Q: What does r²SCAN+rVV10 give for SrCaPCl (space group P3m1)?
A: The volume is 30.8 Å³/atom.

Q: What does r²SCAN+U+rVV10 give for K2Mn2Br7 (space group P-1)?
A: The volume is 32.6 Å³/atom.

Task: estimate the DFT-r2SCAN result for FeNi14Pd (space group Amm2).
Answer: volume 11.0 Å³/atom

Task: estimate the DFT-r2SCAN result for Cr2NiPd9 (space group P4/mmm).
Answer: volume 14.5 Å³/atom

Q: What does DFT-r2SCAN give for MgTi2In4 (space group I4/mmm)?
A: The volume is 22.1 Å³/atom.

Task: estimate the DFT-r2SCAN result for NbV6W2 (space group P-1).
Answer: volume 14.6 Å³/atom

Task: estimate the DFT-r2SCAN result for Sc3SbS (space group C2/c).
Answer: volume 21.9 Å³/atom

Task: estimate the r²SCAN+rVV10 result for TaV3Te8 (space group R-3m).
Answer: volume 27.2 Å³/atom

Task: estimate the r²SCAN+rVV10 result for SrIn2SnCl6 (space group R3).
Answer: volume 29.1 Å³/atom

Task: estimate the r²SCAN+U result for ZnNi2IrO6 (space group R3).
Answer: volume 10.2 Å³/atom

Task: estimate the DFT-r2SCAN result for Ti2AgZn (space group P4/mmm).
Answer: volume 16.2 Å³/atom

Task: estimate the DFT-r2SCAN result for Sc8NiZn2 (space group C2/m).
Answer: volume 20.8 Å³/atom

Task: estimate the DFT-r2SCAN result for Sr6MgAg (space group I4/mmm).
Answer: volume 44.5 Å³/atom

Task: estimate the r²SCAN+rVV10 result for Ag2ScTe3 (space group P2_1/m).
Answer: volume 27.9 Å³/atom

Task: estimate the DFT-r2SCAN result for CaBiRh2O6 (space group R3).
Answer: volume 11.9 Å³/atom

Task: estimate the DFT-r2SCAN result for La4NiAg3 (space group P4/mmm).
Answer: volume 26.2 Å³/atom